First-principles data

* decomposition of chemisorbed or physisorbed Hf(NH2)Br to surface-bound Hf(NH2) and Br on Hf/N-terminated HfN(100): rev-vdW-DF2 (remark: the program warned about an electronic state) transition-state Hf–Br bond length for the bond being broken 4.03 Å, ν_imag of the transition state (magnitude, slab frozen) 37 cm^-1, net Bader charge of the adsorbate at the transition state -0.56 e, ZPVE correction to the forward barrier height -0.01 eV
* reaction HfBr* → Hf* + Br* on Si-terminated HfSi(210) (axes b < c < a): rev-vdW-DF2 transition-state Hf–Br bond length for the bond being broken 4.04 Å, ν_imag of the transition state (magnitude, slab frozen) 23 cm^-1, net Bader charge of the adsorbate at the transition state -0.11 e, ZPVE correction to the forward barrier height -0.01 eV